With PET-OMat-S (machine-learned potential), we obtain for Mn$_{2}$FePtPd$_{8}$ (Cm) a bulk modulus K of 154 GPa.